## monoclinic HfO2 (space group P21/c), interstitial H next to interstitial H, charge +1, spin 1/2, about C1 symmetry, nucleus: Hf with 7 O at 2.06 to 2.25 Å, 3.2 Å from the atom with the most spin
HSE06 results
remark: hardly checked against measurements for such a metal; this charge is never the stable one; the orbital term is left out, and may be large; the isotropic part lacks core polarization
principal ¹⁷⁷Hf hyperfine value (smallest in size): -8.26 MHz
principal ¹⁷⁷Hf hyperfine value (middle in size): -23.6 MHz
principal ¹⁷⁷Hf hyperfine value (largest in size): -25.9 MHz